Computed values

Q: What does RPBE//rev-vdW-DF2 give for N₂ on the (110) surface of molybdenum precovered with 1.7 C₆H₆ species per nm² (1.75 nm² cell) (remark: the same calculation in rev-vdW-DF2 missed its lab check on clean surfaces; the clean surface's cell may differ in width)?
A: The change in adsorption energy from the clean surface (positive if weaker) is 0.01 eV.

Task: estimate the r2SCAN+rVV10 result for HBr adsorbed on bare InAs(110) (coverage 0.64 per nm², intact) (remark: this method missed its lab check; at best metastable, as a reacted form is lower in r2SCAN+rVV10).
Answer: adsorption energy (negative if bound) -0.39 eV

Task: estimate the RPBE on rescaled r2SCAN geometries result for the B-C interstitial pair in ruthenium metal (P6₃/mmc, No. 194) (96-site supercell, 4.28 Å apart, sharing no host neighbours, B beside 6 Ru, C beside 6 Ru) (remark: not checked against measurements; may not be converged with the cell's size).
Answer: binding energy (positive if they attract) 0.050 eV

Task: estimate the ωB97M-V/SMD//B3LYP-D4 result for Si–O bond cleavage in Si(OH)F₂-OSiH₃ (a cluster model of SiO₂) by F⁻ in aqueous solution (4 further explicit waters, etchant at 1 mol/L, associative path) (remark: this method missed its lab check; the change with temperature is unreliable).
Answer: Gibbs energy barrier at 80 °C (largest rise from the reactants or any minimum reached first) 65.8 kJ/mol and log10 of the Eyring rate per bond in s⁻¹ (80 °C, 1 mol/L of etchant) 3.1

Q: What does r2SCAN+rVV10 give for Pt(MeCp)Me3 adsorbed on bare RuAl(110) (coverage 1.00 per nm², intact) (remark: partly dissociated, with a bond stretched by over 18%; at best metastable, as a reacted form is lower in r2SCAN+rVV10)?
A: The work function change on adsorption is -0.80 eV.

Q: What does r2SCAN+rVV10 give for the ligand transfer F* + Ga(NMe2)3 → NMe2* + GaF(NMe2)2, which hands NMe2 to a top Si atom (originally bonded to 3 O and 1 F) on amorphous-phase SiO₂, θ(F) = 4.1 nm⁻² (1.45 nm² cell) (remark: not checked against measurements; one patch of a glass that a learned potential made; the surface is metastable, as it has a lower form)?
A: The adsorption energy before reaction (negative if bound) is -1.23 eV.

Task: estimate the HSE06 on r2SCAN geometries result for an O atom (of a hydroxyl; neighbours Ga at 1.92 Å (which has 4 O), Zn at 2.04 Å (4 O), Zn at 2.43 Å (5 O); H at 0.992 Å; 0.99 Å from the defect) at interstitial H (charge -1; as a hydroxyl; nearest metals Zn at 2.3 Å, Ga at 2.4 Å, Ga at 2.5 Å, Ga at 2.7 Å and Ga at 2.8 Å) in amorphous gallium-zinc oxide (2:1 Ga:Zn) (remark: such values missed their lab check; a learned potential made the glass; metals trap two of the electrons; includes a lasting rearrangement of the glass).
Answer: quadrupole coupling C_Q of ¹⁷O 6.03 MHz and field-gradient asymmetry η 0.41

Task: estimate the r2SCAN+rVV10 result for the etch step (*Ge)(*GeH)(*Si)Si(OH) + HCl(g) → (*Ge)(*Si)SiCl(OH) + *GeH2 (HCl breaking the Si-Ge dimer bond) on dimerized Si₀.₅Ge₀.₅(100) with OH at the Si end and H at the Ge end of each dimer, on alternating sides of the row (at the Si that starts bonded to O at 1.66, Si at 2.36, Ge at 2.40 and Ge at 2.46 Å, whose 2.46 Å bond breaks, 1.22 nm² cell) (remark: its k-points omit Γ, so the gap may be too wide; one random arrangement of the alloy).
Answer: highest occupied level of the slab (before the step, relative to vacuum) -4.73 eV, lowest unoccupied level of the slab (before the step, relative to vacuum) -3.24 eV, highest occupied level of the slab (after the step, with any gaseous product gone, relative to vacuum) -4.83 eV and lowest unoccupied level of the slab (after the step, with any gaseous product gone, relative to vacuum) -3.27 eV

Q: What does HSE06-D3(BJ)//r2SCAN+rVV10 give for the etch step Cl2(g) → Cl (held as an anion, near the surface but with no covalent bond to it) + Cl (on the site's own Si and its neighbour Ge), with the surface's Si-Ge parted (the first reaction of Cl2 near the Si-Ge back bond of (*Ge)2(*GeCl)SiCl; Ge in place of three of the site's Si neighbours) on Cl-terminated Si(100)-(2×1) (one Cl per dimer atom) (1.18 nm² cell) (remark: its k-points omit Γ, so the gap may be too wide)?
A: The calculated gap of the thin slab with its surface states (before the step) is 1.95 eV, the highest occupied level of the slab (before the step, relative to vacuum) is -6.55 eV, the lowest unoccupied level of the slab (before the step, relative to vacuum) is -4.60 eV, the calculated gap of the thin slab with its surface states (at the transition state) is 1.78 eV and the calculated gap of the thin slab with its surface states (with the products adsorbed) is 1.46 eV.

Task: estimate the PBEsol on rescaled r2SCAN geometries result for a free-standing [21̄1̄0] nanowire (d = 0.58 nm) of Al₃Pt₂ (P3̄m1, No. 164) (7 atoms per repeat, as Al4Pt3) (remark: this method missed its lab check on elements' work functions).
Answer: work function 4.46 eV

Q: What does r2SCAN+rVV10 give for the etch reaction SnF4(s) + 2 C2H6(g) → SnF2(C2H5)2(g) + 2 HF(g) of bulk solid phase of SnF₄ (I4/mmm)?
A: The overall reaction energy per atom removed is 3.21 eV.

Task: estimate the r2SCAN+rVV10 result for a free-standing La₂O₃ (0001) thin film of 4 cation layers (hexagonal, P-3m1) (indexed on a 3.9 × 3.9 × 6.1 Å cell, 2×2 cell, with 3 HCl taken up on each face per 53 Å² cell) (remark: not checked against measurements; the film left that phase as it relaxed, and what it became depends on the search; the phase may yet survive in DFT; sensitive to the arrangement of H).
Answer: mean bond length in cation layer 1 (counted from the face with the higher vacuum level) 2.599 Å, mean bond length in cation layer 2 (counted from the face with the higher vacuum level) 2.442 Å, mean bond length in cation layer 3 (counted from the face with the higher vacuum level) 2.442 Å and mean bond length in cation layer 4 (counted from the face with the higher vacuum level) 2.596 Å

Task: estimate the r2SCAN+rVV10 result for the etch step (*Ge)2(*GeH)GeCl + H2O(g) → (*Ge)2GeCl(OH) + *GeH2 (H2O breaking the Ge-Ge dimer bond) on H-terminated Ge(100)-(2×1) (one H per dimer atom) (1.28 nm² cell) (remark: its k-points omit Γ, so the gap may be too wide).
Answer: highest occupied level of the slab (before the step, relative to vacuum) -5.23 eV and lowest unoccupied level of the slab (before the step, relative to vacuum) -3.83 eV

Q: What does ωB97M-V without VV10//ωB97X-D3(BJ) give for gaseous Hf(allyl)(NMe2)3 (name: (allyl)tris(dimethylamido)hafnium)?
A: The dipole moment is 0.24 D.

Q: What does r²SCAN give for an excess carbon atom in a-MoN (in one cell, at the most stable site, with nearby atoms Mo 2.02, Mo 2.07, Mo 2.07, Mo 2.12, Mo 2.16 Å away, without zero-point energy) (remark: not checked against measurements; a most stable site has a host atom moved to another place, and a lower one may have been missed; a learned potential made the glass)?
A: The solution energy at the most stable site (per atom, from diamond) is 0.04 eV.

Q: What does LAK on r2SCAN geometries give for a Ga atom (bonded to 4 O at 1.84 to 1.92 Å) (the lower in coupling of 2 such) in amorphous 2:3:1 indium-gallium-zinc oxide (defect-free, quenched sample 6) (remark: such values missed their lab check; a learned potential made the glass)?
A: The quadrupole coupling C_Q of ⁷¹Ga is 20.1 MHz.